Computed values

## the product complex of the gas-phase protolysis WF6 + CH3C(O)OH → W(CH3C(O)O)F5 + HF, singlet
ωB97X-D3(BJ) results
W-F distance (bond that the reaction breaks): 4.74 Å
W-F Mayer bond order (bond that the reaction breaks): 0.00
H-O distance (bond that the reaction breaks): 1.81 Å
H-O Mayer bond order (bond that the reaction breaks): 0.04
W-O distance (bond that the reaction forms): 2.15 Å
W-O Mayer bond order (bond that the reaction forms): 1.18